Calculated properties

Within r²SCAN+rVV10, the etch step CH2F2(g) → CH2F (on 1 O and 1 Sn) + F (on 1 Sn) (CH2F2 breaking its C-F bond) on clean rutile-type SnO2(110) (lateral cell size: 1.29 nm²) (remark: sensitive to the slab's thickness; charges from the smooth valence density) is found to have an atoms-in-molecules charge on the reacting tin atom in the transition structure of 2.58 e, an atoms-in-molecules charge on the reacting oxygen atom in the transition structure of -1.18 e, an atoms-in-molecules charge on the reacting carbon atom in the transition structure of 0.83 e and an atoms-in-molecules charge on the reacting fluorine atom in the transition structure of -0.67 e.